Calculated properties

formula  symmetry  case  method  remark  result
bare Co(0001) slab  -  surface Co atom (bonded to 9 Co, and to N of the adsorbate; 0.2 Å above the adsorbate-free surface's top heavy atom; one of 3 alike) beside adsorbed atomic N, coverage = 1.19/nm2  PBEsol ΔSCF on r2SCAN+rVV10 geometries  its calibration, in a metal, may not carry over; about the mean of a spin-split line  core-level Co 2p3/2 binding energy (from the Fermi level, calibrated to one measured line) 778.38 eV
Si(100) (2×1) dimer surface, one NH2 and one H per dimer, NH2 on the same-side atom of successive dimers  -  reaction N-H* + SiH2Cl2 → N-SiH2Cl* + HCl (first ligand exchange), 1.18 nm² surface cell  ωB97M-V//r2SCAN+rVV10 with a CCSD(T) cluster correction  not checked against measurements  adsorption energy before reaction (negative if bound) -0.45 eV
AlMo3  Pm-3n, cubic  freestanding 1.18-nm-thick (100)-oriented thin film, 9-atomic-layer slab, Al/Mo termination on both surfaces, T = 300 K, transport along the higher-conductivity in-plane <100> direction  PBEsol + non-self-consistent spin-orbit coupling on rescaled r2SCAN geometries  not checked against measurements  ballistic conductance per width (Fermi level shifted by -0.2 eV) 11.2 G₀/nm; ballistic conductance per width (Fermi level shifted by -0.1 eV) 11.7 G₀/nm; ballistic conductance per width (Fermi level shifted by +0.1 eV) 12.1 G₀/nm; ballistic conductance per width (Fermi level shifted by +0.2 eV) 11.9 G₀/nm
Sn adatom on bare GaN(10-10)  -  -  r2SCAN+rVV10  -  distance to the nearest N atom (at its lowest site) 2.18 Å; height above the clean surface's outermost atom (at its lowest site) 1.93 Å; Bader charge (at its lowest site) 0.61 e; magnitude of its Hirshfeld spin moment (at its lowest site) 0.00 μB
α-Al2O3  R-3c  N on O's site next to Zr on Al's site, charge -1, spin 1/2, about C1 symmetry, nucleus: Al with 6 O at 1.80 to 2.02 Å, 3.21 Å from the atom with the most spin  r2SCAN on HSE06 geometries  the isotropic part lacks core polarization  isotropic ²⁷Al hyperfine coupling a 8.40 MHz; axial ²⁷Al hyperfine coupling b (A∥ = a + 2b) -0.70 MHz
α-cristobalite SiO2(101) surface with 4.9 single silanol groups per nm²  -  band of the Si-O stretch of O bonded to Al and Si (mixed with the Al-O stretch of O bonded to Al and Si; one mode per cell) at the reacting site after the step O-SiMe3* + AlCl3 → O-AlCl2* + SiMe3Cl (earlier: SiMe3(NMe2) binds at O-H and loses NMe2 as HNMe2), cell area 1.6 nm²  DFT-PBEsol  not checked against measurements; the product may have lower forms; rough, from few k-points  infrared intensity (per cell, summed over both in-plane directions) 330 km/mol
CoAl (cobalt monoaluminide)  Pm-3m, cubic  under negative hydrostatic pressure  DFT-r2SCAN  run without spin, though a magnetic state lies lower at the highest stress  shortest Co-Al distance (among the unstrained crystal's neighbours, at the highest stress) 2.83 Å; longest Co-Al distance (among the unstrained crystal's neighbours, at the highest stress) 2.83 Å; shortest Co-Co distance (among the unstrained crystal's neighbours, at the highest stress) 3.27 Å; longest Co-Co distance (among the unstrained crystal's neighbours, at the highest stress) 3.27 Å; shortest Al-Al distance (among the unstrained crystal's neighbours, at the highest stress) 3.27 Å; longest Al-Al distance (among the unstrained crystal's neighbours, at the highest stress) 3.27 Å
IrSi  Pnma  dissolved Pd, rich limits set by the pure elements or spontaneous vacancies, ignoring other compounds  PBEsol on r2SCAN geometries  not checked against measurements  equilibrium activation energy of diffusion as an interstitial, from its most stable site (Ir-rich) 3.28 eV; equilibrium activation energy of diffusion as an interstitial, from its most stable site (Si-rich) 4.74 eV
bare Mo(110) slab  -  O atom (bonded to C and Ru, and to 2 Mo of the surface) of intact adsorbed Ru(acac)3, coverage = 0.65/nm2  r2SCAN on r2SCAN+rVV10 geometries  partly dissociated, with a bond stretched by over 18%; at best metastable, as a reacted form is lower  Bader charge of O (ground state) -1.15 e; Bader charge of O (with the core hole, counting its charge) -0.75 e; adsorbate's gain of Bader electrons with the core hole (which overstates the charge transfer) 0.77
the reaction SiH2Cl2* → SiH2Cl* + Cl* on Si-terminated C54-TiSi2(111) precovered with 4.4 CH3CH(CH3)O per nm²  -  1.36 nm² cell  r2SCAN+rVV10//rev-vdW-DF2  the same calculation in rev-vdW-DF2 missed its lab check on clean surfaces' barriers; the layer has a lower arrangement that the search missed; the surface itself rearranges; counts from the reactant's rearranged layer; the top may be too high, as its layer is in a higher form than the reactant's; the search may have missed a lower arrangement of the layer; getting through the layer probably has a higher barrier; it binds differently on the clean surface; the clean surface's value is doubtful  energy of the transition state less that on the clean surface, both relative to the gas 1.31 eV
gaseous Al(C5Me5)Me2  -  name: dimethyl(pentamethylcyclopentadienyl)aluminium  binary-encounter-Bethe (BEB) theory on G0W0 levels//ωB97X-D3(BJ)  this method missed its lab check  peak total electron-impact ionization cross section 37.0 Å²
bare β-Si3N4(0001)  -  C atom (bonded to 3 H and C; C-C 1.54 Å; one of 3 alike) of intact adsorbed W(NtBu)2(NMe2)2, coverage 0.67 per nm²  HSE06 ΔSCF on r2SCAN+rVV10 geometries  not checked against measurements; the surface is metastable, as it has a lower form; partly dissociated, with a bond stretched by over 18%  core-level C 1s binding-energy shift (relative to C bonded to 3 H and C in gaseous W(NtBu)2(NMe2)2) 1.15 eV